r2SCAN on r2SCAN+rVV10 geometries run on OH-terminated amorphous Al2O3 (7.2 OH nm⁻²), W atom (bonded to 4 N, and to O of the surface) of intact adsorbed W(NtBu)2(NMe2)2, adsorbed at an areal density of 0.45/nm² (remark: one small patch, and a learned potential made the glass; the surface is metastable, as it has a lower form; at best metastable, as a reacted form is lower) finished: Bader charge of W (ground state) = 2.43 e, Bader charge of W (with the core hole, counting its charge) = 2.18 e, adsorbate's gain of Bader electrons with the core hole (which overstates the charge transfer) = 0.15
r2SCAN+rVV10//rev-vdW-DF2 run on Rh(acac)(CO)2* → Rh(acac)(CO)* + CO* step on rhodium (211) bearing 7.9 O per nm², 1.78 nm² cell, acac: acetylacetonate (remark: the same calculation in rev-vdW-DF2 missed its lab check on clean surfaces' barriers; the slab's lower magnetic state isn't used) finished: energy of the transition state relative to the gas-phase reactant = -1.46 eV
r2SCAN+rVV10 run on (0001) surface of AlN, three quarters of its topmost aluminum atoms capped by OH and the remainder by H2O, following adsorption of 4.0 HF per square nanometer, surface unit cell of 1.00 nm² (remark: a rebuilt layer, which a real surface needn't reach; the polar slab has an unscreened field; the starting surface has a lower form) finished: mean Bader charge (added H bonded to 1 N) = 0.41 e, mean H-N bond length (added H bonded to 1 N) = 1.029 Å
r2SCAN+rVV10 run on tetragonal (P42/nmc) HfO2 with Y on 3.12% of the cation sites and V on 3.12% of the cation sites, stress-free, one quasi-random Hf30YVO64 cell (remark: the tetragonal cell is distorted, and is tetragonal only on average) finished: effective coordination number of Y = 7.7, mean bond length of Y = 2.311 Å, effective coordination number of Hf = 6.5, mean bond length of Hf = 2.129 Å, effective coordination number of V = 4.0, mean bond length of V = 1.733 Å
RPBE//rev-vdW-DF2 run on the reaction Si3H8* → SiH3SiHSiH3* + H* on Si-terminated CoSi2(111) precovered with 3.4 acac per nm², 1.49 nm² cell, acac: acetylacetonate (remark: the layer has a lower arrangement that the search missed; the barrier may be too high, as the path starts above the reactants' lowest state; the surface itself rearranges; the layer rearranges into a higher form than its reference, and a lower one may exist; the barrier may be too low, as DFT didn't follow the whole path; the reactant is unbound in this method, so this means little) finished: activation barrier from the adsorbed reactant = 2.31 eV
CCSD(T)//ωB97X-D3(BJ) run on gaseous Co(SiH3)(CO)3, name: tricarbonyl(silyl)cobalt (remark: not checked against measurements; spin-contaminated) finished: vertical electron affinity = 0.72 eV, adiabatic electron affinity (the anion is rearranged) = 1.91 eV, anion vertical detachment energy (the anion is rearranged) = 2.49 eV
r²SCAN run on IrO2 (P42/mnm), Bi on O's site (remark: not checked against measurements) finished: solution energy (against bulk Bi and O2) = 9.04 eV
HISS run on ZB InP, P interstitial, spin-polarized, total moment 0 μB at charge state +1 and 1 μB at charge state 0 finished: mass-weighted displacement ΔQ between the charge states (+1/0) = 15.18 amu^½ Å, largest displacement of an atom between the charge states (+1/0) = 1.22 Å
r²SCAN run on a-InGaZnO (In:Ga:Zn = 2:3:1), Ga atom (bonded to 4 O at 1.78 to 1.89 Å), sample 5, generated by quenching, no defect introduced (remark: such values missed their lab check; a learned potential made the glass) finished: quadrupole coupling C_Q of ⁷¹Ga = -19.6 MHz, field-gradient asymmetry η = 0.70
r2SCAN+rVV10 with HSE06 band edges run on zinc-blende CdTe (F-43m), Sn on Cd's site (remark: spin-orbit coupling matters here, and is left out) finished: transition level above valence band (+2/+1) = 0.57 eV, transition level below conduction band (+2/+1) = 1.00 eV, transition level above valence band (+1/0) = 0.98 eV, transition level below conduction band (+1/0) = 0.59 eV; vs experimental value: CdTe (F-43m): defect level above the valence band = 0.8 eV (for Sn, deep donor, Sn2+/3+ level), defect level below the conduction band = 0.85 eV (for Sn, deep donor, Cd site)
HSE06 on r2SCAN+rVV10 geometries run on wurtzite AlN with Mg on 37.5% of the cation sites and Mo on 12.5% of the cation sites, stress-free, one quasi-random Al24Mg18Mo6N48 cell (remark: this method missed its lab check; an electronic state is unsure; a structure has almost no gap, so the k-mesh may be too coarse) finished: calculated band gap (counting any defect levels) = 0.4 eV
HSE06 at r2SCAN's lattice run on zircon-type HfSiO4, N-La pair (N_O–La_Hf), Cs geometry, charge q = 0 finished: bond length N-Si (at the defect) = 1.776 Å